Calculated properties

A (010) slab of RhAsTe (P21/c) (12.3-Å-thick slab) was studied in MACE-MPA-0 (machine-learned potential), where its E_surf equals 0.8 J m-2. Within DFT (r2SCAN), a (100) slab of CeAgAs2 (P4/nmm) (4.0-Å-thick slab) (remark: doubtful: it includes the strain energy of another functional's geometry) is found to have an E_surf of 1.1 J m-2. A (010) slab of MgCd2Hg2Te5 (Imm2) (9.2-Å-thick slab) was studied in SCAN+rVV10 (remark: doubtful: it includes the strain energy of another functional's geometry), where its E_surf equals 0.3 J m-2. Within DFT (PBEsol), a (100) slab of cadmium diarsenide (Pna21) (10.3-Å-thick slab) is found to have an E_surf of 0.3 J m-2. A (100) slab of HfTiTa2Ge2 (I4mm) (3.8-Å-thick slab) was studied in DFT (r2SCAN), where its E_surf equals 2.3 J m-2. The (100) surface of MoRu (C2) (7.0 Å film) was studied in PET-OMat-S (machine-learned potential), where its E_surf equals 2.6 J m-2. Within DFT (r2SCAN), a (11-20) slab of YVN2 (P63/mmc) (4.6-Å-thick slab) is found to have an E_surf of 1.9 J m-2. Within hybrid DFT (HSE06), a (100) slab of CoIn2 (Fddd) (7.7-Å-thick slab) (remark: doubtful: it includes the strain energy of another functional's geometry) is found to have an E_surf of -0.1 J m-2. A (100) slab of LaAgCuGe2 (I-4m2) (4.3-Å-thick slab) was studied in hybrid DFT (HSE06) (remark: doubtful: it includes the strain energy of another functional's geometry), where its E_surf equals 1.2 J m-2. Within r2SCAN+rVV10, a (100) slab of NiCu3 (I4/mmm) (3.6-Å-thick slab) (remark: doubtful: it includes the strain energy of another functional's geometry) is found to have an E_surf of 2.3 J m-2. A (010) slab of Sr2PtZn (Amm2) (8.9-Å-thick slab) was studied in DFT (PBEsol), where its E_surf equals 0.7 J m-2. The (101) surface of Ag2CdI4 (I-42m) (5.7 Å film) was studied in DFT (LDA) (remark: doubtful: it includes the strain energy of another functional's geometry), where its E_surf equals 0.2 J m-2.